Bi2Ti4H (I4/mmm, no. 139), (001) face by r2SCAN+rVV10 => work function 3.50 eV